Formula	Symmetry	expt.	Method	Result
elpasolite K2NaScF6	-	-	HSE06	calculated minimum direct band gap 9.01 eV; density ρ 2.80 g/cm3; energy relative to competing phases -16 meV atom⁻¹
hexagonal antimony triiodide (SbI3)	P6_3/mmc	SbI3 (R-3): band gap = 2.2 eV, density = 4.85 g/cm³ (299 K)	HSE06+D3	calculated minimum direct band gap 2.52 eV; density ρ 4.73 g/cm3; energy relative to competing phases 170 meV atom⁻¹
tetragonal Li2 N2 Si1	I-42d	-	HSE06	calculated minimum direct band gap 5.32 eV
KAuO	I4/mmm	-	HSE06	calculated minimum direct band gap 3.03 eV